Q: What does rev-vdW-DF2 give for substitutional Ta at the Ti site 4.0 Å below the Al-terminated Al3Ti(110) surface?
A: The height of Ta above the clean surface's top atoms is -4.03 Å, the displacement of Ta from the lattice site is 0.00 Å, the distance from Ta to the nearest Al is 2.72 Å, the Bader charge of Ta is -0.71 e and the largest displacement of a host atom is 0.02 Å.